DFT results

At the r2SCAN+rVV10 level, a surface Hf atom (bonded to 6 O, and to Cl of the adsorbate; 1.9 Å below the adsorbate-free surface's top heavy atom) beside intact adsorbed Cl2 on hydroxylated (-111) face of monoclinic-phase HfO2 bearing 2.3 terminal and 2.3 bridging OH groups per square nanometer (surface concentration Γ = 0.76 nm⁻²) shows a shortest Hf–O bond length of 2.00 Å, a d_max(Hf–O) of 2.25 Å and a r(Hf_surf–Cl_ads) of 3.08 Å.